Calculated properties

| compound | symmetry | system | method | remark | isotropic component of the ¹⁷⁷Hf hyperfine tensor [MHz] | axial hyperfine constant b of hafnium-177 with A∥ = a + 2b [MHz] |
|---|---|---|---|---|---|---|
| monoclinic HfO2 | P2_1/c, No. 14 | O vacancy defect (VO), charge -1, spin 1/2, on the O site with 4 Hf at a mean 2.20 Å, about C1 symmetry, nucleus: Hf with 6 O at 2.09 to 2.21 Å, 3.26 Å from the atom with the most spin | PBEsol on HSE06 geometries | hardly checked against measurements for such a metal; the orbital term is left out, and may be large; the isotropic part lacks core polarization | -7.88 | 6.96 |